Task: estimate the r²SCAN+rVV10 result for a film of WTe₂(001) on body-centered cubic W(110).
Answer: work of separation 1.46 J/m², shortest distance across 2.69 Å and contact potential -0.42 eV